formula, space group, case, functional, remark, result
RuAl, Pm-3m, "kink in the step along [1-11] on the (110) surface, unreconstructed, from the vicinal (6 5 -2) surface with kinks 8.6 Å apart and terraces 8.0 Å wide, the sort of kink that has 0.5 fewer Al atoms than the crystal and its terraces would have", PBEsol, may include a rearrangement that the flat terrace's cell can't make, drop in kink creation energy on geometry optimisation 278 meV
ZnInGaO4, #160, substitutional potassium on the indium site (K_{In}), DD-RSH-CAM, -, "zero-phonon line for electron capture in charge state 0 2.34 eV; relaxation energy E_rel (electron capture, initial charge 0) 1.23 eV; mean phonon energy Eph for capture of an electron by the 0 charge state 43 meV; lower limit of the Huang-Rhys parameter for electron capture at q = 0 28.4; classical nonradiative multiphonon (NMP) barrier for electron capture in charge state 0 0.25 eV; photoluminescence peak energy for radiative recombination of a conduction-band electron with the defect in charge state 0 1.11 eV"
"SiO2 (amorphous, OH coverage 4.1 nm⁻²)", -, "reaction O-H* + O-SiHMe(OEt)* → (O)2SiHMe* + EtOH (later ligand exchange; following O-H* + SiHMe(OEt)2 → O-SiHMe(OEt)* + EtOH; the grafted Si is bonded to one O of the surface), 1.45 nm² surface cell", rev-vdW-DF2//r²SCAN+rVV10, not checked against measurements; one patch of a glass that a learned potential made; the reference surface relaxed to a lower form, "energy of reaction including desorption of the gaseous product 0.85 eV; energy of reaction to the adsorbed products, without desorption 0.46 eV; desorption energy of the gas-phase product 0.39 eV"
fivefold site of ScF3(100), -, "ligand transfer F* + BCl3 → Cl* + BFCl2, which hands Cl to a top Sc atom (originally bonded to 5 F; already with 2 Cl in place of as many F), surface unit cell of 1.62 nm²", r²SCAN+rVV10, -, zero-point energy contribution to the adsorption energy prior to reaction 0.04 eV
"tetragonal HfO2 (P42/nmc) doped with nitrogen on 3.12% of the anion sites, charge-balanced by oxygen vacancies on 1.56% of the O sites", -, "clamping: polar-phase (001) plane at -2% biaxial strain, orientation: lowest in energy for this phase, cell: Hf32O61N2", PBEsol, "not checked against measurements; the tetragonal cell is distorted, and is tetragonal only on average", shortest axis of the pseudocubic unit cell 4.919 Å; intermediate pseudocubic lattice constant 5.120 Å; largest of the three pseudocubic cell lengths 5.181 Å
wurtzite GaN, -, "substitutional manganese on the gallium site complexed with interstitial fluorine (Mn_{Ga}–F_{i}), charge +2, spin 1/2, about Cs symmetry, nucleus: Ga with 4 N at 1.93 to 1.99 Å, 3.19 Å from the atom with the most spin, mean of 2 alike", PBEsol on HSE06 geometries, may be spin-contaminated; the isotropic part lacks core polarization, A_iso(⁶⁹Ga) 54.5 MHz; anisotropic part (A∥ − a_iso)/2 of the ⁶⁹Ga hyperfine interaction 4.66 MHz
bond scission in Co(CO)4* to give Co(CO)3* and CO* on the CoAl(110) slab terminated by Al and Co and precovered with cobalt at 17.6 atoms/nm², -, 0.91 nm² surface supercell, RPBE//rev-vdW-DF2, may include the slab's own magnetism; an adsorbed state may be short-lived; it may split as it lands, activation barrier relative to the adsorbed reactant 0.59 eV
"fluorinated wurtzite ZnO(0001), with 5.6 bridging F per nm²", -, "recoil ejection of ZnF from the surface, collective outward surface-normal recoil of 6.233 eV on ZnF with its co-shared ligands, 3 Zn-O, 1 Zn-F and 2 F-Zn substrate bonds, Zn 1.10 Å below the highest atom, 1.08 nm² cell, 0 K, one trajectory", r²SCAN molecular dynamics, "may be off, as the trajectory didn't conserve energy well", potential energy change at 14.95 fs 1.00 eV; potential energy change at 31.02 fs 2.28 eV; potential energy change at 51.93 fs 3.62 eV; potential energy change at 75.93 fs 4.31 eV; potential energy change at 111.93 fs 4.06 eV; potential energy change at 150.93 fs 5.07 eV
"amorphous SiOC (9 at.% C, no H, modeled as Si42C10O64)", -, "reaction Si-C + CH3OH → Si-OCH3 + H-C of one molecule with one Si-C bond, Si–C site (1.97 Å, chosen for a low product energy): attacked Si bonded to 3 O, 1 C, leaving C to 4 Si, angles 100°, 110°, 111° relative to the bond", r²SCAN+rVV10, the glass is a bond-switching model, zero-point vibrational energy correction to the reaction energy (isolated molecule and bare glass as reactants) 0.08 eV
m-HfO2, -, "interstitial hydrogen complexed with a native oxygen interstitial (H_{i}–O_{i}), N↑ − N↓ equivalent to 1 μB at q = +2 and 0 μB at q = +1, higher-lying local minimum at q = +1", DD-r²SCAN, the pair isn't bound at some charges; one vibration describes it poorly; one charge is only metastable; from an extrapolated curve; such values missed their lab check, "Huang–Rhys factor on the q = +2 potential energy surface, starting from the q = +1 structure 50"
"PtSSe-on-HfS2 bilayer with the PtSSe layer ordered Se-Pt-S upward, in the intermediate stacking midway between AbC AcB and AbC BaC", -, "bottom-up stacking notation, uppercase anions, strained into a commensurate 1×1 cell", rev-vdW-DF2, not checked against measurements; sensitive to the choice of valence shells, E − E(AbC AcB) 21.61 meV per unit cell; interlayer gap Δz between the interfacial atomic planes 3.162 Å
AlN, #186, "substitutional O on the N site at a pure-screw threading dislocation (b = c), b = [0001], line direction [0001], lowest-energy core found, one defect every 10.0 Å along the line", r2SCAN, -, "nearest-neighbor distance of O in bulk, q = +1 1.95 Å; q_Löwdin(O), bulk, defect charge +1 -0.77 e"
"lanthanum-doped, cation-deficient ZnO, hexagonal BN-like polymorph with planarity enforced, 8.33% dopant and 4.17% compensating vacancies on cation sites", -, "fully relaxed Zn42La4O48 supercell, one special quasi-random structure", HSE06 on r²SCAN+rVV10 geometries, not checked against measurements, "valence-band-edge shift from the wurtzite phase, referenced to the anions 0.25 eV; CBO with respect to the wurtzite phase (anion-aligned, positive if higher than in wurtzite) -0.04 eV"
Au, #225, "unsupported (111) film with a thickness of 0.71 nm, made, 3-atomic-layer slab, ordered O adsorption on the top side at a coverage of 6.8 × 10¹⁴ atoms/cm²", r2SCAN, this method missed its lab check on elements' work functions; partly reconstructed from the ideal cut; the adsorbed layer is unstable against desorbing as molecules, "electron work function W, mean of the top and bottom sides 5.78 eV"
bare aluminum (111) substrate, -, "band of the bend of CH bonded to two C and Ru (mixed with the bend of CH bonded to two C; the 3rd highest in wavenumber of 6 such; 3 modes per cell) at the reacting site after the step RuCp2 → Ru(C5H5)* + C5H5*, 1.1 nm² supercell", rev-vdW-DF2, such values missed their lab check in r2SCAN+rVV10; the product may have lower forms, intensity-weighted mean harmonic frequency 1036 cm^-1
4H-SiC, -, "substitutional sulfur on the carbon site complexed with a silicon-on-carbon antisite (S_{C}–Si_{C}), 4H polytype, charge +2, on the C site with 4 Si at 1.89 Å, atom: C with 4 Si at 1.84 to 1.90 Å, 3.1 Å from the defect", PBEsol ΔSCF on r²SCAN geometries, such values missed their lab check, C 1s core-level shift relative to the same site in the perfect crystal 0.91 eV; C 1s XPS chemical shift vs. the mean of all carbon sites in the defect-free crystal 0.89 eV